rutile SnO<sub>2</sub>, Cd<sub>Sn</sub>, charge -1, spin 1/2, about C2h symmetry, nucleus: Sn with 6 O at 2.04 to 2.07 Å, 2.04 Å from the atom with the most spin, mean of 2 alike; PBEsol on HSE06 geometries (remark: the isotropic part lacks core polarization); ¹¹⁹Sn isotropic hyperfine parameter: 82.9 MHz; axial component b of the tin-119 hyperfine tensor (A∥ = A<sub>iso</sub> + 2b): -2.89 MHz
C-type Y<sub>2</sub>O<sub>3</sub>, Sn<sub>Y</sub>, charge 0, spin 1/2, on the Y site with 6 O at a mean 2.28 Å, about S6 symmetry, nucleus: Sn with 6 O at 2.27 to 2.28 Å, part of the defect and with the most spin; HSE06 (remark: this charge is never the stable one; the isotropic part lacks core polarization); ¹¹⁹Sn isotropic hyperfine parameter: -23366 MHz; axial component b of the tin-119 hyperfine tensor (A∥ = A<sub>iso</sub> + 2b): -7.76 MHz